{"formula": "BeAg2GeS4", "sg": "I-42m, no. 121", "xc": "LDA", "remark": "doubtful", "static dielectric constant κ": 10.5}
{"formula": "La2GeMoO8", "sg": "I-4, no. 82", "case": "+2.4% isotropic strain within the (001) plane", "xc": "r²SCAN", "static dielectric constant κ": 16.8}
{"formula": "ScAlSi2O7", "sg": "C2, no. 5", "case": "with the lattice vectors of LuAlSi2O7", "xc": "GGA-PBEsol", "static dielectric constant κ": 12.4}
{"formula": "Sr3Al2As4", "sg": "C2/c", "xc": "r²SCAN", "static dielectric constant κ": 15.5}
{"formula": "ordered Sn0.5Si0.5O2", "sg": "C2221, no. 20", "xc": "GGA-PBEsol", "static dielectric constant κ": 5.5}
{"formula": "Cs2Li2ZrSe4", "sg": "C222", "xc": "r²SCAN", "static dielectric constant κ": 8.2}
{"formula": "Sr2HgO2Cl2", "sg": "C2/m, no. 12", "case": "-1% isotropic strain within the (001) plane", "xc": "r²SCAN", "static dielectric constant κ": 14.1}
{"formula": "RbAsF4", "sg": "C2, no. 5", "xc": "GGA-PBEsol", "static dielectric constant κ": 6.8}
{"formula": "Ga4CO4", "sg": "I-4, no. 82", "case": "under uniaxial strain of +1% in the [110] direction", "xc": "GGA-PBEsol", "static dielectric constant κ": 8.3}
{"formula": "SrPbF6", "sg": "Fm-3m", "case": "on the lattice of SrThF6", "xc": "r²SCAN", "static dielectric constant κ": 5.6}
{"formula": "NaSbS2", "sg": "R3m", "xc": "GGA-PBEsol", "remark": "doubtful", "static dielectric constant κ": 58.0}
{"formula": "CdInAlSe3Te", "sg": "P1, no. 1", "case": "under uniaxial strain of +1.2% in the [100] direction", "xc": "GGA-PBEsol", "remark": "doubtful", "static dielectric constant κ": 11.0}
{"formula": "MgInAlTe4", "sg": "I-4, no. 82", "xc": "GGA-PBEsol", "static dielectric constant κ": 10.8}
{"formula": "RbScO2", "sg": "I-42d, no. 122", "xc": "GGA-PBEsol", "static dielectric constant κ": 9.3}
{"formula": "Sr2Ag2SeTeF2", "sg": "P4mm, no. 99", "xc": "GGA-PBEsol", "remark": "doubtful", "static dielectric constant κ": 15.0}
{"formula": "Sr4AlGa3O10", "sg": "Fmm2, no. 42", "case": "with the lattice vectors of Ca4AlGa3O10", "xc": "GGA-PBEsol", "static dielectric constant κ": 10.1}